formula	symmetry	system	functional	remark	result
GaAu5Ba2 (100)	I4mm, no. 107	16.3 Å film	optB88-vdW	doubtful	density of electronic states g(E) within roughly 0.2 eV on either side of the Fermi level 0.355 states/eV per atom
Co2Ir3Ru2	C2/m, no. 12	-	vdW-DF-cx	-	density of electronic states g(E) within roughly 0.2 eV on either side of the Fermi level 1.245 states/eV per atom; spin polarisation near the Fermi level -1.86 %; maximum atom-resolved spin moment 1.117 μ_B
RhTa5 (010)	Cmmm, no. 65	6.8 Å film	HSE06	-	density of electronic states g(E) within roughly 0.2 eV on either side of the Fermi level 0.782 states/eV per atom
InAu2Sr (10-10)	P6_3/mmc, no. 194	4.1 Å film	WC	-	density of electronic states g(E) within roughly 0.2 eV on either side of the Fermi level 0.467 states/eV per atom
HfNb3CN2	Imm2	(100) surface, 11.0 Å film	LDA	-	density of electronic states g(E) within roughly 0.2 eV on either side of the Fermi level 0.526 states/eV per atom
Cu3Ag2	-	(101)-oriented film, about 8 Å thick, with Ir for the outermost Ag	SG4	-	density of electronic states g(E) within roughly 0.2 eV on either side of the Fermi level 0.588 states/eV per atom
Bi4Ni (100)	P4/nbm, no. 125	13.0 Å film	PBEsol	doubtful	density of electronic states g(E) within roughly 0.2 eV on either side of the Fermi level 0.556 states/eV per atom
Nb2Te3	C2/m	-	r2SCAN	doubtful: it relaxed to a cell whose proportions differ from the given one's by over 8%	density of electronic states g(E) within roughly 0.2 eV on either side of the Fermi level 0.439 states/eV per atom